DFT results

At the r²SCAN+rVV10 level, cubic KF(100) on top of tetragonal AuI(001) shows a work per unit area to separate the interface into two free surfaces of 0.191 J/m2, a shortest interatomic distance across the interface of 3.20 Å and a dipole potential step across the interface of -0.484 eV.
At the r²SCAN+rVV10 level, P21/c HfO2(11-1) on P42/mnm SnO2(110) shows a work per unit area to separate the interface into two free surfaces of 2.37 J/m2, a shortest interatomic distance across the interface of 2.04 Å and a dipole potential step across the interface of -0.729 eV.
According to r²SCAN+rVV10, rhombohedral CuAlO2(01-12) on top of tetragonal Ba2CaWO6(112) has a work per unit area to separate the interface into two free surfaces of 1.23 J/m2, a shortest interatomic distance across the interface of 1.80 Å and a dipole potential step across the interface of 0.456 eV.
According to r²SCAN+rVV10, Fm-3m AgCl(100) on P21/c NdS2(100) has a work per unit area to separate the interface into two free surfaces of 1.05 J/m2, a shortest interatomic distance across the interface of 2.50 Å and a dipole potential step across the interface of -0.0833 eV.
At the r²SCAN+rVV10 level, cubic TiC(100) on top of hexagonal WB2(10-12) shows a work per unit area to separate the interface into two free surfaces of 2.76 J/m2, a shortest interatomic distance across the interface of 1.68 Å and a ΔΦ (TiC relative to WB2) of -0.171 eV.
According to r²SCAN+rVV10, Pnma YCrO3(001) on Pnma LaCrO3(001), fit 2 has a work per unit area to separate the interface into two free surfaces of 3.80 J/m2, a shortest interatomic distance across the interface of 1.96 Å and a dipole potential step across the interface of 0.00309 eV.
At the r²SCAN+rVV10 level, Im-3m Cs(110) on P21/m MoTe2(001) shows a work per unit area to separate the interface into two free surfaces of 0.773 J/m2, a shortest interatomic distance across the interface of 3.60 Å and a ΔΦ (Cs relative to MoTe2) of -2.63 eV.
According to r²SCAN+rVV10, P-3m1 SrMg2N2(0001) on I41/a ZrGeO4(112) has a work per unit area to separate the interface into two free surfaces of 2.32 J/m2, a shortest interatomic distance across the interface of 1.86 Å and a dipole potential step across the interface of -2.92 eV.
According to r²SCAN+rVV10, P-6m2 WC(10-11) on Fm-3m Yb(100) has a work per unit area to separate the interface into two free surfaces of 3.00 J/m2 and a shortest interatomic distance across the interface of 2.50 Å.
According to r²SCAN+rVV10, rhombohedral Ti8C5(01-12) on top of cubic PbS(100) (remark: this method failed a lab check: work of separation) has a work per unit area to separate the interface into two free surfaces of 2.30 J/m2.
According to r²SCAN+rVV10, hexagonal Co(10-11) on top of trigonal BeF2(10-10) (remark: this method failed a lab check: work of separation) has a work per unit area to separate the interface into two free surfaces of 0.674 J/m2.
At the r²SCAN+rVV10 level, monoclinic HfO2(10-1) on top of orthorhombic AgCd2GaS4(110) shows a work per unit area to separate the interface into two free surfaces of 0.687 J/m2, a shortest interatomic distance across the interface of 2.30 Å and a dipole potential step across the interface of -0.298 eV.
At the r²SCAN+rVV10 level, cubic Xe(111) on top of trigonal CaMg2As2(0001) shows a work per unit area to separate the interface into two free surfaces of 0.172 J/m2, a shortest interatomic distance across the interface of 3.37 Å and a dipole potential step across the interface of -0.867 eV.
At the r²SCAN+rVV10 level, a film of TiN(001) on Sr-ended orthorhombic perovskite-type SrZrO3(101) (remark: this method failed a lab check: a work of adhesion's change between two substrates) shows a reversible work per unit area to separate the interface into two free surfaces of 1.00 J/m2, a work of adhesion (limited to the metal's work of cohesion) of 1.00 J/m2 and an angle of contact of 116 degrees.
At the r²SCAN+rVV10 level, rhombohedral Ga2O3(01-12) on top of tetragonal CuBS2(101) shows a work per unit area to separate the interface into two free surfaces of 0.943 J/m2, a shortest interatomic distance across the interface of 1.36 Å and a dipole potential step across the interface of -0.473 eV.
According to r²SCAN+rVV10, tetragonal Ba2Nb5O9(001) on top of cubic InAs(110) (remark: this method failed a lab check: work of separation) has a work per unit area to separate the interface into two free surfaces of 0.791 J/m2.
According to r²SCAN+rVV10, cubic ZrN(100) on top of cubic KF(100) (remark: this method failed a lab check: work of separation) has a work per unit area to separate the interface into two free surfaces of 0.407 J/m2.
According to r²SCAN+rVV10, I41/amd TiO2(112) on F-43m AlP(110), fit 2 has a work per unit area to separate the interface into two free surfaces of 1.14 J/m2, a shortest interatomic distance across the interface of 1.74 Å and a dipole potential step across the interface of -0.105 eV.
According to r²SCAN+rVV10, cubic Cu(100) on top of tetragonal NbP(103), lattice match 3 has a work per unit area to separate the interface into two free surfaces of 2.82 J/m2, a shortest interatomic distance across the interface of 2.21 Å and a ΔΦ (Cu relative to NbP) of -0.420 eV.
According to r²SCAN+rVV10, P-6m2 TaN(10-10) on Fm-3m Ag(100) has a work per unit area to separate the interface into two free surfaces of 1.74 J/m2, a shortest interatomic distance across the interface of 2.29 Å and a ΔΦ (TaN relative to Ag) of 1.19 eV.
At the r²SCAN+rVV10 level, cubic GaSb(110) on top of trigonal TiS2(0001) shows a work per unit area to separate the interface into two free surfaces of 0.267 J/m2, a shortest interatomic distance across the interface of 2.36 Å and a dipole potential step across the interface of -1.52 eV.
According to r²SCAN+rVV10, cubic ScF3(100) on top of cubic KZnF3(100) has a work per unit area to separate the interface into two free surfaces of 0.851 J/m2, a shortest interatomic distance across the interface of 1.88 Å and a dipole potential step across the interface of 2.33 eV.
According to r²SCAN+rVV10, cubic NaI(110) on top of orthorhombic BaSiN2(010) has a work per unit area to separate the interface into two free surfaces of 0.432 J/m2, a shortest interatomic distance across the interface of 2.50 Å and a dipole potential step across the interface of 2.05 eV.
According to r²SCAN+rVV10, Fd-3m ZnGa2O4(110) on Pnma CaZrO3(001) has a work per unit area to separate the interface into two free surfaces of 2.34 J/m2, a shortest interatomic distance across the interface of 1.84 Å and a dipole potential step across the interface of 1.47 eV.
At the r²SCAN+rVV10 level, cubic YP(100) on top of cubic AgCl(100) (remark: this method failed a lab check: work of separation) shows a work per unit area to separate the interface into two free surfaces of 1.45 J/m2.
According to r²SCAN+rVV10, Fm-3m SrF2(111) on Fm-3m Rb2PtCl6(111) has a work per unit area to separate the interface into two free surfaces of 0.330 J/m2, a shortest interatomic distance across the interface of 2.65 Å and a dipole potential step across the interface of 0.319 eV.
According to r²SCAN+rVV10, P-3m1 CaMg2N2(0001) on P63mc AlN(0001)A has a work per unit area to separate the interface into two free surfaces of 2.41 J/m2, a shortest interatomic distance across the interface of 1.94 Å and a dipole potential step across the interface of -0.209 eV.
According to r²SCAN+rVV10, orthorhombic PtGe2(101) on top of tetragonal MgF2(110) (remark: this method failed a lab check: work of separation) has a work per unit area to separate the interface into two free surfaces of 0.463 J/m2.
According to r²SCAN+rVV10, tetragonal HgI2(001) on top of triclinic Ca2V2O7(101), lattice match 3 has a work per unit area to separate the interface into two free surfaces of 0.184 J/m2, a shortest interatomic distance across the interface of 2.88 Å and a dipole potential step across the interface of -0.132 eV.
At the r²SCAN+rVV10 level, a film of Cr(110) on orthorhombic perovskite-type YAlO3(001) (remark: this method failed a lab check: a work of adhesion's change between two substrates) shows a reversible work per unit area to separate the interface into two free surfaces of 2.15 J/m2, a work of adhesion (limited to the metal's work of cohesion) of 2.15 J/m2 and an angle of contact of 108 degrees.
According to r²SCAN+rVV10, cubic Co2MnSn(100) on top of cubic SrS(100) (remark: this method failed a lab check: work of separation) has a work per unit area to separate the interface into two free surfaces of 1.25 J/m2.
According to r²SCAN+rVV10, hexagonal Co(10-10) on top of SnSe(100) [Pnma] (remark: this method failed a lab check: work of separation) has a work per unit area to separate the interface into two free surfaces of 1.46 J/m2.